Calculated properties

β-Si₃N₄, O_N–Si_N pair, charge -1, spin 1/2, on the N site with 3 Si at a mean 1.74 Å and the N site with 3 Si at a mean 1.74 Å, about C1 symmetry, nucleus: Si with 3 Si at 2.17 to 2.19 Å, part of the defect, 2.54 Å from the atom with the most spin by HSE06 (remark: the isotropic part lacks core polarization) => isotropic ²⁹Si hyperfine parameter A_iso -140 MHz, ²⁹Si anisotropic hyperfine parameter b (with A∥ = a + 2b) 8.89 MHz
diamond cubic Si (Fd-3m), Au on Si's site next to In on Si's site, charge 0, spin 1, about C3v symmetry, nucleus: Si with 4 Si at 2.35 to 2.36 Å, 5.93 Å from the atom with the most spin, mean of 6 alike by DD-PBE0 on HSE06 geometries (remark: the ground state is unsure; the isotropic part lacks core polarization) => isotropic ²⁹Si hyperfine parameter A_iso -7.58 MHz, ²⁹Si anisotropic hyperfine parameter b (with A∥ = a + 2b) -2.02 MHz
HfSiO₄ (I4₁/amd, No. 141), Mn_Hf center, charge -1, spin 2, about C2v symmetry, nucleus: Si with 4 O at 1.61 to 1.63 Å, 2.85 Å from the atom with the most spin by r2SCAN on HSE06 geometries (remark: the isotropic part lacks core polarization) => isotropic ²⁹Si hyperfine parameter A_iso 0.42 MHz, ²⁹Si anisotropic hyperfine parameter b (with A∥ = a + 2b) -0.61 MHz
4H-SiC (P6₃mc, No. 186), Cl-for-C substitution neighboring a vanadium-for-Si substitution, 4H polytype, charge +3, spin 1/2, on the quasi-cubic site of C and the quasi-cubic site of Si, about Cs symmetry, nucleus: Si with 4 C at 1.87 to 1.90 Å, 3.21 Å from the atom with the most spin, mean of 2 alike by PBEsol on HSE06 geometries (remark: the isotropic part lacks core polarization) => isotropic ²⁹Si hyperfine parameter A_iso -7.85 MHz, ²⁹Si anisotropic hyperfine parameter b (with A∥ = a + 2b) -0.52 MHz
quartz (SiO₂) (P3₂21, No. 154), P_Si–Zr_Si pair, charge 0, spin 1/2, about C1 symmetry, nucleus: Si with 4 O at 1.60 to 1.63 Å, 3.0 Å from the atom with the most spin by PBEsol on HSE06 geometries (remark: this charge is never the stable one; the isotropic part lacks core polarization) => isotropic ²⁹Si hyperfine parameter A_iso -10.4 MHz, ²⁹Si anisotropic hyperfine parameter b (with A∥ = a + 2b) -0.70 MHz
ferroelectric orthorhombic HfO₂, F_O–Si_Hf pair, charge 0, spin 1/2, on the O site with 3 Hf at a mean 2.10 Å, about C1 symmetry, nucleus: Si with 3 O at 1.69 to 1.72 Å, part of the defect and with the most spin by PBEsol on HSE06 geometries (remark: this charge is never the stable one; the electron may be partly the host's own; the isotropic part lacks core polarization) => isotropic ²⁹Si hyperfine parameter A_iso -1610 MHz, ²⁹Si anisotropic hyperfine parameter b (with A∥ = a + 2b) -51.3 MHz
zinc-blende SiGe (F-43m), Cr on Si's site, an ordered alloy, charge 0, spin 1, about Td symmetry, nucleus: Si with 4 Ge at 2.40 Å, 7.86 Å from the atom with the most spin, mean of 12 alike by HSE06 (remark: may be spin-contaminated; the isotropic part lacks core polarization) => isotropic ²⁹Si hyperfine parameter A_iso 2.21 MHz, ²⁹Si anisotropic hyperfine parameter b (with A∥ = a + 2b) 0.69 MHz
alpha-Al₂O₃, N_O–Si_Al pair, charge +1, spin 1/2, about C1 symmetry, nucleus: Si with 5 O at 1.77 to 1.91 Å and 1 N at 1.80 Å, part of the defect, 1.8 Å from the atom with the most spin by DD-PBE0 on HSE06 geometries (remark: the isotropic part lacks core polarization) => isotropic ²⁹Si hyperfine parameter A_iso 35.6 MHz, ²⁹Si anisotropic hyperfine parameter b (with A∥ = a + 2b) -0.30 MHz